{"compound": "Ti on Ta's site in amorphous Ir45Ta55", "system": "mean over sites", "method": "r2SCAN meta-GGA", "remark": "not checked against measurements; a learned potential made the glass; only 2 sites gave a value; sites were chosen for an easy hop of the host's atom", "defect-pair binding energy with a neighbouring V_Ta (positive: attractive, negative: repulsive) [eV]": -0.05, "vacancy exchange barrier with a neighboring Ta vacancy [eV]": 0.31}
{"compound": "Ga_Ta substitutional defect in amorphous TaB2", "system": "averaged over sites", "method": "RPBE on r²SCAN geometries", "remark": "not checked against measurements; a learned potential made the glass; only 2 sites gave a value; sites were chosen for an easy hop of the host's atom", "defect-pair binding energy with a neighbouring V_Ta (positive: attractive, negative: repulsive) [eV]": 0.33}
{"compound": "Hf_Ta substitutional defect in amorphous Ta40W35Si25", "system": "averaged over sites", "method": "PBEsol on r²SCAN geometries", "remark": "not checked against measurements; a learned potential made the glass; only 2 sites gave a value; sites were chosen for an easy hop of the host's atom", "defect-pair binding energy with a neighbouring V_Ta (positive: attractive, negative: repulsive) [eV]": 0.31, "vacancy exchange barrier with a neighboring Ta vacancy [eV]": 0.57, "vacancy-hop activation energy relative to Ta self-diffusion (migration barrier difference minus binding energy) [eV]": -0.61}
{"compound": "Pt_Ta substitutional defect in amorphous Ta50N32O18", "system": "averaged over sites", "method": "PBEsol on r²SCAN geometries", "remark": "not checked against measurements; a learned potential made the glass; only 2 sites gave a value; sites were chosen for an easy hop of the host's atom", "defect-pair binding energy with a neighbouring V_Ta (positive: attractive, negative: repulsive) [eV]": -0.20, "vacancy-hop activation energy relative to Ta self-diffusion (migration barrier difference minus binding energy) [eV]": 0.84}